According to HSE06 on r2SCAN geometries, an O atom (bonded to 2 In and 2 Ga at 1.94 to 2.33 Å) in non-crystalline In–Ga–Zn oxide with [In]:[Ga]:[Zn] = 2:3:1 (quenched structure 4, no defects) (remark: such values missed their lab check; a learned potential made the glass) has a C_Q(¹⁷O) of 2.31 MHz.
At the LAK on r2SCAN geometries level, an O atom (bonded to 1 In and 2 Ga; 3.33 Å from the defect) at interstitial H (charge +1; as a hydroxyl; nearest metals In at 2.7 Å, In at 2.7 Å, In at 2.8 Å, Ga at 3.0 Å and Ga at 3.4 Å) in amorphous InGaO_x (In/Ga = 1/1) (remark: such values missed their lab check; a learned potential made the glass) shows a C_Q(¹⁷O) of 4.91 MHz.
According to HSE06, the v_{O}–C_{O} pair in corundum (Al2O3) (net spin moment: 0 μB for charge +2, 1 μB for charge +1, metastable defect configuration for charge +1) (remark: it has rearranged away from the named sites; a lower electronic state was found; such energies were too low in their lab check) has a vertical emission energy for radiative capture of an electron by the defect in charge state +2 of 1.75 eV, a vertical photoionisation energy for electron release from charge state +1 of 6.95 eV, a vertical optical emission energy, defect to valence band, charge +1 before capture of 1.16 eV and a vertical photoionisation energy for hole release from charge state +2 of 6.36 eV.
According to r2SCAN+rVV10, the band of the symmetric B-Cl stretch of Cl bonded to B (mixed with the Si-B stretch of B bonded to two Cl and Si; motion of the slab's own bonds; the lower in wavenumber of 2 such; one mode per cell) at the reacting site after the step Si-H* + BCl3 → Si-BCl2* + HCl on Si(100)-(2×1)-H phase with all dimers doubly occupied as H–Si–Si–H (cell area 1.2 nm²) (remark: not checked against measurements; the product may have lower forms; less sure, as it couples to atoms that were held) has an IR band intensity per simulation cell (electric field along the surface normal) of 3.3 km/mol.
According to r2SCAN+rVV10, perovskite BaZrO3 with 2 In for Zr and 1 O vacancy in 8 formula units (lowest arrangement found, stress-free, space group Pmm2, pseudocubic axes a ≤ b ≤ c) (remark: not checked against measurements; its symmetry isn't settled; includes local shifts around the defects) has a polar displacement parallel to a averaged over zirconium sites of 0.010 Å, an avg. Zr polar shift ∥ b of 0.000 Å and a site-averaged Zr polar displacement δc of 0.000 Å.
At the LAK on r2SCAN geometries level, a Ga atom (bonded to 5 O; 3.11 Å from the defect) at an O vacancy (charge +2; the missing O was bonded to 1 In and 2 Ga; nearest metals Ga at 2.4 Å, Ga at 2.6 Å, In at 2.6 Å, In at 3.0 Å and Ga at 3.1 Å) in amorphous In-Ga oxide (In:Ga = 1:5) (remark: such values missed their lab check; a learned potential made the glass; includes a lasting rearrangement of the glass) shows a gallium-71 quadrupolar coupling C_Q of -12.8 MHz.
At the r²SCAN level, Mn-for-Si substitution at the CSL interface of B20 CoSi(001) and TiN(111) (Ti-terminated) (substituting on the most compressed Si site, one solute atom per 1.15 nm², matched at 6:15 surface cells, rotated by 0°, TiN strained by 1.5% and -2.4%) (remark: not checked against measurements; an idealized interface, with no sites tried inside the TiN; r2SCAN probably overstates its magnetism; the host has moments that may be an artifact; the interface was relaxed in a higher electronic state) shows an energy of the segregated solute minus that of the solute on a substitutional site in bulk CoSi of 0.01 eV.
According to rev-vdW-DF2, CH3CHI adsorbed on Ir(111) already carrying 2.9 PF3 adsorbates per square nanometre (surface cell area 1.03 nm²) (remark: an adsorbed state may be short-lived) has a q_Bader(ads) of 0.16 e, an adsorbate-induced work function change of -0.29 eV and a top harmonic vibrational frequency of the adsorbed species of 3004 cm⁻¹.
According to RPBE//r2SCAN+rVV10, the reaction O-H* + WF6 → O-WF5* + HF (first ligand exchange) on hydroxylated wurtzite ZnO(10-10), with 3.0 terminal OH, 3.0 bridging OH and 3.0 H2O per nm² (1.34 nm² cell) (remark: not checked against measurements; other bonds change too) has a ΔE_ads before reaction (negative if bound) of -0.24 eV, a reaction energy after desorption of the gaseous product, relative to the separated reactants of 0.03 eV, an energy of reaction from isolated reactants to adsorbed products, before any product desorbs of -0.12 eV and a ΔE_des of the gaseous product of 0.15 eV.
At the rev-vdW-DF2//r2SCAN+rVV10 level, a neutral S atom on Ge's site in Cl-covered Ge(001)-2×1 (1.28 nm² cell) (remark: r2SCAN+rVV10 missed its lab check) shows an E_seg(9→2), negative = favourable of -0.46 eV, a fourth-layer segregation energy under a dimer row, referenced to the ninth layer, negative if favourable of -0.05 eV, a segregation energy from layer 9 to layer 6, negative if favorable of -0.03 eV and a surface segregation energy from atomic layer 9 to atomic layer 1 (top layer = 1), with the site's Cl displaced to the gas as ½ Cl2, negative if favourable of 0.15 eV.
According to DLPNO-CCSD(T)/CBS//B3LYP-D4 plus ωB97M-V/SMD solvation, the aqueous reaction HF + C2H8O2Si2 (SMILES O[Si]1(O)C[SiH2]C1) → SiF(OH)2(CH2SiH2CH3) (undissociated solutes at 1 mol L⁻¹ in pure water, no explicit solvent molecules) (remark: checked against only a few measurements; the continuum hydrates HF too weakly) has a ΔG of reaction (25 °C) of -191.0 kJ mol⁻¹.
According to r²SCAN, an In atom (bonded to 6 O at 2.06 to 2.53 Å) in non-crystalline In–Ga–Zn oxide with [In]:[Ga]:[Zn] = 2:1:2 (quenched structure 5, no defects) (remark: such values missed their lab check, which had only other elements; a learned potential made the glass) has a C_Q (e²qQ/h) of ¹¹⁵In of -195 MHz and an electric-field-gradient (EFG) asymmetry η of 0.65.
At the r2SCAN on r2SCAN+rVV10 geometries level, an N atom (in H3N2; bonded to 2 H and N, and to Al of the surface) of the adsorbed product of the step N2H4 → NHNH2* + H* (N2H4 dissociates at a bond to H) on bare Al(111) surface (adsorbed at a surface density of 0.91 × 10¹⁴ per cm²) (remark: the product may have lower forms) shows a Bader charge on N in the ground state of -1.04 e, a QTAIM charge of N in the presence of the core hole, including the hole's charge of -1.13 e and an extra electrons in the adsorbate's Bader volumes with the core hole relative to the ground state (overestimate of charge transfer) of 0.55.
At the r2SCAN + harmonic transition-state theory level, P_{i} diffusion in OsAl in Pm-3m, no. 221 (p(P2) = 1 bar, dilute-solution approximation, compound formation neglected) (remark: not checked against measurements) shows a log₁₀ of the permeability Φ (atoms m⁻¹ s⁻¹) at 100 °C of -27.2, a log₁₀ of the permeability Φ (atoms m⁻¹ s⁻¹) at 400 °C of -7.2 and a log₁₀ of the permeability Φ (atoms m⁻¹ s⁻¹) at 800 °C of 2.2.
At the HSE06-D3(BJ)//r2SCAN+rVV10 level, the reaction Cu* + 2 Cl* + 2 CH3SH(g) → Cu vacancy + Cu(SCH3)2(g) + 2 HCl(g) at a top Cu atom (originally bonded to 4 Cl) on (001) CuCl2 surface (1.67 nm² surface cell) (remark: r2SCAN+rVV10 missed its lab check on which materials etch; a lower magnetic state may exist; its electronic state is in doubt) shows an overall energy of reaction per atom etched of 3.83 eV.
According to PBEsol ΔSCF on r2SCAN+rVV10 geometries, an N atom (bonded to 2 C and Ta; one of 3 alike) of intact adsorbed Ta(NMe2)5 on pristine RuAl(110) (adsorbed at a surface density of 1.00 × 10¹⁴ per cm²) (remark: not checked against measurements; at best metastable, as a reacted form is lower) has a core-level N 1s binding-energy shift (relative to N bonded to 2 C and Ta in gaseous Ta(NMe2)5, a mean over 5 such atoms, after adding the adsorbate-free surface's work function) of -0.18 eV.